First-principles data

- InGaB₂N₄ (#156): TASK absorption edge at α = 10 μm⁻¹ 3.775 eV, optical reflectivity at a wavelength of 589 nm 16.24 %, index of refraction at 589 nm 2.342, extinction coefficient at 589 nm 0.123, index of refraction at 193 nm 2.555, extinction coefficient at 193 nm 0.588
- BaSF₆ (#5): HSE12s absorption edge at α = 10 μm⁻¹ 6.353 eV, optical reflectivity at a wavelength of 589 nm 5.138 %, index of refraction at 589 nm 1.586, extinction coefficient at 589 nm 0.000, index of refraction at 193 nm 2.416, extinction coefficient at 193 nm 0.318
- AgScS2O8 (C2/m): r2SCAN absorption edge at α = 10 μm⁻¹ 5.447 eV, optical reflectivity at a wavelength of 589 nm 7.234 %, index of refraction at 589 nm 1.736, extinction coefficient at 589 nm 0.000, index of refraction at 193 nm 1.608, extinction coefficient at 193 nm 0.235
- FrKAlAgCl6 (F-43m): HSE06 absorption edge at α = 10 μm⁻¹ 6.326 eV, optical reflectivity at a wavelength of 589 nm 7.623 %, index of refraction at 589 nm 1.763, extinction coefficient at 589 nm 0.000, index of refraction at 193 nm 2.135, extinction coefficient at 193 nm 0.176
- KInS₂ (#33): r2SCAN absorption edge at α = 10 μm⁻¹ 3.399 eV, optical reflectivity at a wavelength of 589 nm 15.43 %, index of refraction at 589 nm 2.294, extinction coefficient at 589 nm 0.000, index of refraction at 193 nm 2.082, extinction coefficient at 193 nm 1.573
- AgAlS₂ (#160): HSEsol absorption edge at α = 10 μm⁻¹ 3.617 eV, optical reflectivity at a wavelength of 589 nm 21.13 %, index of refraction at 589 nm 2.702, extinction coefficient at 589 nm 0.000, index of refraction at 193 nm 2.888, extinction coefficient at 193 nm 1.306 [measured: AgAlS2 (chalcopyrite, I-42d): refractive index 2.3]
- NaCuSe (#67): r2SCAN (remark: doubtful: it relaxed to a cell whose proportions differ from the given one's by over 8%) absorption edge at α = 10 μm⁻¹ 3.229 eV, optical reflectivity at a wavelength of 589 nm 17.03 %, index of refraction at 589 nm 2.405, extinction coefficient at 589 nm 0.000, index of refraction at 193 nm 1.559, extinction coefficient at 193 nm 1.516
- NaSeO₄ (#2): PBEsol absorption edge at α = 10 μm⁻¹ 4.295 eV, optical reflectivity at a wavelength of 589 nm 8.895 %, index of refraction at 589 nm 1.850, extinction coefficient at 589 nm 0.000, index of refraction at 193 nm 1.869, extinction coefficient at 193 nm 0.397
- Na₂ScBiSe₂S₂ (#10), biaxial ε_∥ = +0.5%, (001) plane: LC-ωPBE absorption edge at α = 10 μm⁻¹ 7.690 eV, optical reflectivity at a wavelength of 589 nm 12.60 %, index of refraction at 589 nm 2.100, extinction coefficient at 589 nm 0.000, index of refraction at 193 nm 2.580, extinction coefficient at 193 nm 0.000
- Zr₂HfS₂Se₄ (#156), biaxial ε_∥ = +0.75%, (0001) plane: rev-vdW-DF2 absorption edge at α = 10 μm⁻¹ 1.312 eV, optical reflectivity at a wavelength of 589 nm 44.06 %, index of refraction at 589 nm 3.329, extinction coefficient at 589 nm 2.250, index of refraction at 193 nm 1.685, extinction coefficient at 193 nm 1.807
- CaCu2TiS4 (I222), at 3 GPa: mTASK (remark: doubtful: so small a gap may close between the k-points) absorption edge at α = 10 μm⁻¹ 1.431 eV, optical reflectivity at a wavelength of 589 nm 28.26 %, index of refraction at 589 nm 3.020, extinction coefficient at 589 nm 0.824, index of refraction at 193 nm 1.798, extinction coefficient at 193 nm 1.403
- NaLiRaSnSe₄ (#82), biaxial ε_∥ = -0.8%, (001) plane: PBEsol absorption edge at α = 10 μm⁻¹ 2.474 eV, optical reflectivity at a wavelength of 589 nm 26.50 %, index of refraction at 589 nm 3.118, extinction coefficient at 589 nm 0.102, index of refraction at 193 nm 1.716, extinction coefficient at 193 nm 2.039